With DFT-r2SCAN, we obtain for La₂RhZn₆ (P-3m1) a mean interband ε2 from 800 to 2500 nm of 44.

With DFT-r2SCAN, we obtain for praseodymium tetraboride (P4/mbm) a mean interband ε2 from 800 to 2500 nm of 31.

Calculations on Hf₆C₄P (Cmcm) with DFT-r2SCAN yield a mean interband ε2 from 800 to 2500 nm of 28.

With DFT-r2SCAN, we obtain for Ru2RhGa3 (Cmmm) a mean interband ε2 from 800 to 2500 nm of 16.